According to r2SCAN, tetragonal Hf2ZrAl2 [No. 127] has a volume of 19.9 Å³ per atom.

At the r2SCAN level, Rh4AuZnGa2 [P4/mmm] shows a states at the Fermi level of 0.79 per eV per atom.

According to r2SCAN, Hf3O [R-3c] has a bulk modulus of 158 GPa.

According to r2SCAN, Ba3In2O5F2 [I4/mmm] has an elastic constant (C11) of 163 GPa, an elastic constant (C12) of 88.4 GPa, an elastic constant (C13) of 64.4 GPa, an elastic constant (C33) of 130 GPa, an elastic constant (C44) of 30.9 GPa and an elastic constant (C66) of 60.3 GPa.